Computed values

With r²SCAN + SOC, we obtain for Mn(BH4)2 [I41/acd, tetragonal] a magnetocrystalline anisotropy constant of -0.010 MJ/m³ and a magnetocrystalline anisotropy (MCA) of -0.0058 meV per magnetic atom.

Calculations on BaFe2O4 [P6322, hexagonal] with r²SCAN + SOC yield a magnetocrystalline anisotropy constant of 0.14 MJ/m³ and a magnetocrystalline anisotropy (MCA) of 0.049 meV per magnetic atom.

With r²SCAN + SOC, we obtain for Ca2CuFeO3Se [P4/nmm, tetragonal] a magnetocrystalline anisotropy constant of -0.23 MJ/m³ and a magnetocrystalline anisotropy (MCA) of -0.16 meV per magnetic atom.

Calculations on La2FePtN [P4/mmm, tetragonal] with r²SCAN + SOC yield a magnetocrystalline anisotropy constant of 2.31 MJ/m³ and a magnetocrystalline anisotropy (MCA) of 1.5 meV per magnetic atom.

With r²SCAN + SOC, we obtain for Fe3Pt5 [C2/c, monoclinic] a magnetocrystalline anisotropy constant of 1.11 MJ/m³ and a magnetocrystalline anisotropy (MCA) of 0.27 meV per magnetic atom.

Calculations on Ni6RhIr [P-6m2, hexagonal] with r²SCAN + SOC yield a magnetocrystalline anisotropy constant of 0.87 MJ/m³.

With r²SCAN + SOC, we obtain for ZrTi6Mo2 [P-3m1, trigonal] a magnetocrystalline anisotropy constant of -0.0089 MJ/m³ and a magnetocrystalline anisotropy (MCA) of -0.0022 meV per magnetic atom.

Calculations on α-Fe2O3 [R-3c, rhombohedral] with r²SCAN + SOC yield a magnetocrystalline anisotropy constant of -0.19 MJ/m³ and a magnetocrystalline anisotropy (MCA) of -0.031 meV per magnetic atom. Experiment gives it a magnetic anisotropy constant of -0.007 MJ/m³ (α, canted antiferromagnet).

Calculations on CoPd4Pt4 [I4/mmm, tetragonal] with r²SCAN + SOC yield a magnetocrystalline anisotropy constant of 0.96 MJ/m³, a magnetocrystalline anisotropy (MCA) of 0.80 meV per magnetic atom, an anisotropy field of 5.3 T, a magnetic hardness parameter κ of 2.43 and an upper bound on (BH)_max of 41 kJ/m³.

Calculations on Y2Co3Si [R-3m, rhombohedral] with r²SCAN + SOC yield a magnetocrystalline anisotropy constant of -0.39 MJ/m³ and a magnetocrystalline anisotropy (MCA) of -0.076 meV per magnetic atom.

Calculations on CrNi9Ge2 [P4/mmm, tetragonal] with r²SCAN + SOC yield a magnetocrystalline anisotropy constant of 0.071 MJ/m³ and a magnetocrystalline anisotropy (MCA) of 0.058 meV per magnetic atom.

With r²SCAN + SOC, we obtain for V4MnFe [C2/m, monoclinic] a magnetocrystalline anisotropy constant of 0.014 MJ/m³ and a magnetocrystalline anisotropy (MCA) of 0.0011 meV per magnetic atom.